* αII-vanadyl phosphate, 600 K: r2SCAN+rVV10 median group speed of heat-carrying modes in the direction of best heat conduction 2.7 km s⁻¹, median phonon scattering time for heat-carrying modes in the direction of best heat conduction 1.3 ps
* Ba1 S4 Sm2 in Pnma, 300 K: r2SCAN+rVV10 median group speed of heat-carrying modes in the direction of best heat conduction 1.9 km s⁻¹, median phonon scattering time for heat-carrying modes in the direction of best heat conduction 9.8 ps